DFT results

Calculations on one HF molecule in amorphous-phase SiO₂ (diffusion bottleneck of a single cell, in an Si8O8 ring, centered 2.17 Å from the closest atom of the guest-free glass, closest contact d(H–O) = 1.58 Å) with PBE0-D3(BJ) on r2SCAN+rVV10 geometries (remark: not checked against measurements; a learned potential made the glass) yield a barrier to permeation (highest point of the easiest path through the glass, relative to the free gas) of 0.06 eV and a barrier to diffusion (highest point of the easiest path through the glass, relative to the lowest site) of 0.42 eV.
With DFT (r2SCAN), we obtain for one impact of a neutral 15 eV Ar atom on Si(100)-(2×1) with Cl-saturated dimers (1 Cl on each dimer Si) (incident along the normal, aimed at a point 0.1 Å from the middle of the widest gap between the top atoms, on a line that passes 1.90 Å from Si 1.2 Å below the top and 0.15 Å from Si 2.5 Å below the top, slab at 0 K) (remark: not checked against measurements; one trajectory, not a mean) a lasting energy change (of the relaxed slab and whatever left it, at rest, over the untouched slab and the free projectile) of 5.24 eV.
Calculations on an O atom (bonded to 1 In and 2 Ga; 2.58 Å from the defect) at interstitial H (charge +1; as a hydroxyl; nearest metals Ga at 2.4 Å, Ga at 2.7 Å, Zn at 2.7 Å, Ga at 2.8 Å and Ga at 3.2 Å) in amorphous InGaZnO4 with DFT (r2SCAN) (remark: not checked against measurements; a learned potential made the glass; includes a lasting rearrangement of the glass; without the cell's charged background, about 0.2 eV higher per unit of positive charge; with the core hole its sign may differ) yield an initial-state O 1s binding-energy shift (relative to its element's mean in the defect-free film) of 0.55 eV and an initial-state O 1s binding-energy shift (relative to the same atom without the defect) of 0.22 eV.
Calculations on the (10-13) surface of VSi2 in P6222 (outer planes as cut: V/Si2/Si/V2 at depths of 0.0/0.3/0.6/0.9 Å) with optB88-vdW//rev-vdW-DF2 (remark: not checked against measurements) yield a work function of 4.62 eV. As measured, VSi2 (P6222) has a work function of 3.2 eV (298 K).
Calculations on interstitial N in wurtzite AlN in P63mc (charge 0, spin 1/2, about Cs symmetry, nucleus: N with 4 Al at 1.85 to 1.92 Å, 3.72 Å from the atom with the most spin, mean of 2 alike) with DD-PBE0 on HSE06 geometries yield an isotropic ¹⁴N hyperfine coupling a of 3.71 MHz, an axial ¹⁴N hyperfine coupling b (A∥ = a + 2b) of 1.14 MHz, a quadrupole coupling eQVzz/h of ¹⁴N of -0.65 MHz and a net spin on the atom (in its Voronoi cell) of 0.019 electrons.
Calculations on the Al₃Nb (213) surface in I4/mmm, #139 (outer planes as cut: Al/Al/Nb/Al at depths of 0.0/0.4/0.7/1.1 Å, axes: 3.8 × 3.8 × 8.6 Å) with RPBE//rev-vdW-DF2 (remark: not checked against measurements) yield a surface energy (at mid-range chemical potentials) of 1.69 J/m².
With ωB97M-V//r2SCAN+rVV10, we obtain for GaCl₃/hydroxylated α-Al₂O₃(0001), bridging OH density 15.3 nm⁻² (molecularly adsorbed at 0.73 per nm²) (remark: not checked against measurements; counts from the monomer, though the vapour can be largely dimers) an adsorption energy (negative if bound) of -2.14 eV.
With DFT (r2SCAN), we obtain for Cl at the Σ13 (510)[001] symmetric tilt grain boundary in fcc Cu (solute replacing Cu at 1.6 Å from the GB plane, coverage of 1 atom per 0.98 nm²) (remark: this method missed its lab check) a segregation energy from a substitutional site in bulk Cu (negative if bound) of -1.07 eV.
With ωB97M-V//PBE0-D3(BJ), we obtain for the gas-phase reaction RhF3 + H2 → RhHF2 + HF (remark: not checked against measurements; unsure, as CCSD(T) disagrees) a reaction enthalpy at 298 K of -94.2 kJ/mol, a Gibbs energy of reaction at 298 K and 1 bar of -100 kJ/mol, a Gibbs energy of reaction at 500 K and 1 bar of -103 kJ/mol and a Gibbs energy of reaction at 700 K and 1 bar of -106 kJ/mol.
Calculations on an isolated pair of neutral Rh and La atoms (lowest electronic state found, relative to the separate atoms) with scalar-relativistic LDA (remark: not checked against measurements) yield an interaction energy (1.4 Å apart) of 26.56 eV, an interaction energy (1.5 Å apart) of 12.17 eV, an interaction energy (1.6 Å apart) of 3.200 eV, an interaction energy (1.8 Å apart) of -5.530 eV and an interaction energy (2 Å apart) of -8.161 eV.
Calculations on the reaction O-H* + MoO2Cl2 → O-MoO2Cl* + HCl at a full inhibitor layer of trimethoxy(propyl)silane (bound by Si(nPr)(OMe)3 + H* → SiC5H13O2* + CH4O; 1.6 per nm²) on OH-terminated amorphous Ta₂O₅ (4.7 OH nm⁻²) (cell footprint 1.27 nm²) with r2SCAN+rVV10 (remark: one patch of a glass that a learned potential made; the slab has a lower form) yield a reacting H-Cl distance at the transition state of 1.64 Å, a reacting Mo-O distance at the transition state of 1.97 Å, a reacting O-H distance at the transition state of 1.12 Å and a reacting Mo-Cl distance at the transition state of 3.16 Å.
Calculations on the gas-phase dissociative ionization e⁻ + PhPO3H2 → C6H6O3P⁺ (SMILES [O]P(=O)(O)c1ccccc1) + H + 2 e⁻ (parent molecule: phenylphosphonic acid) with B2GP-PLYP-D3(BJ)//ωB97X-D3(BJ) (remark: not checked against measurements; a ground state's spin is unsure) yield a thermochemical threshold energy at 0 K of 14.35 eV.